Simulation summary

compound; case; theory; remark; thermodynamic transition level ε(0/-1) relative to the 4H-SiC valence band maximum [eV]
interstitial H near the interface of SiO2 on the polar faces of 4H-SiC; 4.6 Å into the 4H-SiC from interface 1, the Si face, (0001), of 4H-SiC against SiO2, bonded to 1 C + 1 Si at charge +1, bonded to 3 Si at charge -1; TASK; "one site in one model; a metastable level in HSE06; its depth differs with its charge; the same calculation in HSE06 missed its lab check"; 0.91